{"formula": "tetragonal LaNiSb2", "sg": "P4/nmm, No. 129", "xc": "DFT-r2SCAN", "D_calc [g/cm3]": 7.43, "energy above the convex hull of competing phases [meV atom⁻¹]": 43, "cohesive energy per atom [eV/atom]": 4.27, "N(E_F) [per eV per atom]": 0.66}
{"formula": "tetragonal Pt3Ga4Ge2", "sg": "I4/mmm, No. 139", "xc": "DFT-r2SCAN", "D_calc [g/cm3]": 10.52, "energy above the convex hull of competing phases [meV atom⁻¹]": 12, "cohesive energy per atom [eV/atom]": 4.54, "N(E_F) [per eV per atom]": 0.35}
{"formula": "NbSiO3(PO4)", "sg": "P21", "xc": "DFT-r2SCAN", "D_calc [g/cm3]": 2.95, "energy above the convex hull of competing phases [meV atom⁻¹]": 59, "cohesive energy per atom [eV/atom]": 6.17}
{"formula": "cubic Zr3AlH", "sg": "Pm-3m, No. 221", "xc": "DFT-r2SCAN", "D_calc [g/cm3]": 5.85, "energy above the convex hull of competing phases [meV atom⁻¹]": 17, "cohesive energy per atom [eV/atom]": 5.02, "N(E_F) [per eV per atom]": 0.63}
{"formula": "KCu4S3", "sg": "P4/mmm", "xc": "r2SCAN+rVV10", "D_calc [g/cm3]": 4.78, "energy above the convex hull of competing phases [meV atom⁻¹]": -1, "cohesive energy per atom [eV/atom]": 3.86, "N(E_F) [per eV per atom]": 0.41, "measured": "density = 4.565 g/cm³ (tetragonal, X-ray density)"}
{"formula": "PbAsTe", "sg": "P-3m1", "xc": "vdW-DF3-opt2", "D_calc [g/cm3]": 7.50, "energy above the convex hull of competing phases [meV atom⁻¹]": 173, "N(E_F) [per eV per atom]": 0.13}
{"formula": "trigonal SrCdAsH", "sg": "P3m1, No. 156", "xc": "DFT-r2SCAN", "D_calc [g/cm3]": 5.35, "energy above the convex hull of competing phases [meV atom⁻¹]": 32, "cohesive energy per atom [eV/atom]": 2.75}
{"formula": "orthorhombic Ba2CaI6", "sg": "Immm, No. 71", "xc": "r2SCAN+rVV10", "D_calc [g/cm3]": 4.52, "cohesive energy per atom [eV/atom]": 3.63}
{"formula": "BaAgCoF6", "sg": "R3", "case": "no spin", "xc": "r2SCAN+U", "D_calc [g/cm3]": 5.61}
{"formula": "β-tellurium(IV) oxide", "xc": "DFT-r2SCAN", "D_calc [g/cm3]": 5.55, "energy above the convex hull of competing phases [meV atom⁻¹]": -63, "cohesive energy per atom [eV/atom]": 3.71, "measured": "density = 5.9 g/cm³ (tellurite); TeO2 (P41212): cohesive energy = 241.8 kcal/mol, or 3.495 eV per atom"}
{"formula": "Mg3Pd2Bi", "sg": "P4/mmm", "xc": "DFT-r2SCAN", "D_calc [g/cm3]": 7.07, "energy above the convex hull of competing phases [meV atom⁻¹]": 74, "cohesive energy per atom [eV/atom]": 3.10, "N(E_F) [per eV per atom]": 0.37}
{"formula": "chalcopyrite MgSnP2", "xc": "r2SCAN+rVV10", "D_calc [g/cm3]": 3.43, "energy above the convex hull of competing phases [meV atom⁻¹]": -4, "cohesive energy per atom [eV/atom]": 3.50}